Calculated properties

formula	space group	case	functional	remark	result
aqueous conversion of [Cu(C2H4NO2)(H2O)] (distorted T-shaped, singlet, ligand bound by 1 O on N and 1 carbonyl O, protonated at amide N) to [Cu(C2H4NO2)(H2O)2] (T-shaped, singlet, ligand bound by 1 amide N, protonated at O on N)	-	balanced by liquid water; ligand, in any protonation state: acetohydroxamate	PBE0-D3(BJ)/SMD//B3LYP-D4 with no outer waters	not checked against measurements	standard Gibbs free energy change at 25 °C 15.1 kJ mol⁻¹
initially bare CoSi2(111), ending in a Si-Co-Si trilayer, after adsorbing 16.4 S per nm²	-	1.10 nm² cell	r2SCAN+rVV10	a rebuilt layer, which a real surface needn't reach; from a provisional projection	bond-averaged S-Si ICOHP for added S atoms with Si coordination number 2 -6.40 eV; average S–Si ICOBI of added S atoms coordinated to 2 Si 0.90
ZrN	Fm-3m	in tension along [111], other stresses relaxed	r²SCAN	past the first instability in r2SCAN	smallest zirconium–nitrogen separation at maximum stress between atoms that were neighbours at zero strain 2.6 Å; longest Zr-N distance at maximum stress among pairs that are neighbours in the undeformed lattice 2.60 Å
amorphous In-Ga-Zn-O (In:Ga:Zn = 3:1:1)	-	O atom (neighbours In at 2.06 Å (which has 6 O), In at 2.07 Å (5 O), In at 2.14 Å (5 O)), defect-free, quenched sample 6, 1 eV broadening, energy scale calibrated to ZnO's measured peak	r2SCAN with half a core hole	such values missed their lab check; a learned potential made the glass	O K-edge absorption threshold (taken at a cross-section of 0.25 Mb) 531.11 eV; spectral centroid Ec of the oxygen K-edge absorption in the range 528 to 548 eV 538.65 eV; O K-edge XANES peak energy (peak 1 of 3) 533.3 eV; position of the 2nd of 3 oxygen K-edge absorption peaks 538.5 eV; energy of the 3rd of 3 absorption maxima at the oxygen K edge 541.3 eV
alpha-quartz silicon(IV) oxide	P3221	N-Li pair (N_O–Li_i), net spin 1 μB at charge -1 and 0 μB at charge -2, in a metastable form at charge -2	HSE06	one charge is never the lowest (negative U); the pair isn't bound at some charges	E(1-/2-) - E_VBM 7.16 eV; E_CBM - E(1-/2-) 0.66 eV
amorphous HfOF2	-	reaction Hf* + 4 F* + 4 Sn(acac)2(g) → Hf vacancy + Hf(acac)4(g) + 4 SnF(acac)(g) at a top Hf atom (originally bonded to 6 F), 1.39 nm² cell	rev-vdW-DF2//r2SCAN+rVV10	r2SCAN+rVV10 missed its lab check on which materials etch; one site of one small amorphous model	overall reaction energy per atom removed 1.56 eV
wurtzite GaN	P63mc	Ir on Ga's site, charge +1, spin 1/2, about Cs symmetry	DD-PBE0 on HSE06 geometries	-	integrated spin density summed over all Ga sites 0.06 electrons; integrated spin density summed over all Ir sites 0.56 electrons; integrated spin density summed over all N sites 0.38 electrons
amorphous In-Ga-Zn oxide (In:Ga:Zn = 1:2:1)	-	O atom (bonded to 1 In and 2 Ga; 3.47 Å from the defect) at an O vacancy holding two H (charge 0; as two H on metals; the missing O was bonded to 1 In, 1 Ga and 1 Zn; nearest metals Zn at 1.8 Å, Ga at 2.1 Å, In at 2.6 Å, Ga at 3.1 Å and Ga at 3.2 Å)	LAK on r2SCAN geometries	such values missed their lab check; a learned potential made the glass	¹⁷O quadrupole coupling C_Q (eQV_zz/h) 4.52 MHz
otherwise hydrogen-covered germanium (001)-(2×1) surface	-	reaction Si3H8(g) → Si2H5* + SiH3* (dissociative adsorption; Si2H5 goes to the Ge atom and SiH3 to the Sn atom) at neighbouring atoms of two dimers in one row (bare Ge and bare Sn), 2.56 nm² cell	HSE06-D3(BJ)//r2SCAN+rVV10 with a ωB97M-V cluster correction	r2SCAN+rVV10 missed its lab check on barriers; a lower path may exist	activation barrier from the adsorbed state 0.81 eV; transition-state energy relative to the separated reactants 0.04 eV; reverse barrier height Eb,rev 2.30 eV; overall reaction barrier, maximum energy rise from any state to a subsequent state 0.81 eV
hydroxylated monoclinic HfO2(-111), with 2.3 terminal OH and 2.3 bridging OH per nm²	-	surface Hf atom (bonded to 6 O, and to N of the adsorbate; 1.5 Å below the adsorbate-free surface's top heavy atom) beside the adsorbed product of the step O-Ta(NtBu)(NEt2)2* + H2O → O-Ta(NtBu)(NEt2)(OH)* + HNEt2 (earlier: Ta(NtBu)(NEt2)3 binds at O-H and loses NEt2 as HNEt2), coverage 0.76 per nm²	r2SCAN on r2SCAN+rVV10 geometries	the product may have lower forms	ground-state q_Bader(Hf) 2.64 e; QTAIM charge of Hf in the presence of the core hole, including the hole's charge 2.75 e
platinum dialuminide	Fm-3m	fluorite-type structure, in uniaxial strain normal to (100), lateral lattice held	r²SCAN	past the first instability in r2SCAN	min. phonon freq. (27% tensile strain, small-supercell q-points, excl. Γ acoustic modes, imaginary if < 0) -1.34 THz; min. phonon freq. (30% tensile strain, small-supercell q-points, excl. Γ acoustic modes, imaginary if < 0) -2.38 THz; min. phonon freq. (33% tensile strain, small-supercell q-points, excl. Γ acoustic modes, imaginary if < 0) -3.06 THz; min. phonon freq. (36% tensile strain, small-supercell q-points, excl. Γ acoustic modes, imaginary if < 0) -3.58 THz
Ir(111), with a quarter layer of O in fcc hollows (2×2)	-	I atom (in I3Ti; bonded to Ti) of reacted TiI4 (split into I3Ti (on Ir and O) and I (on Ir)), coverage 0.98 per nm²	PBEsol ΔSCF on r2SCAN+rVV10 geometries	its lab check passed, but had no case like this; other products may be lower	I 3d5/2 core-level binding energy relative to EF (calibrated against one experimental peak) 618.58 eV